Computed values

| compound | method | remark | enthalpy of reaction at 298 K [eV] |
|---|---|---|---|
| the reaction 3 Ir(C2H4)2Cp(g) + SiHCl3(g) + 5/2 H2(g) → Ir3Si(s) + 3 CpH(g) + 6 C2H4(g) + 3 HCl(g) | ωB97M(2) with measured sublimation enthalpies and rev-vdW-DF2's formation energy of the solid | the same calculation in ωB97M-V missed its lab check | 3.44 |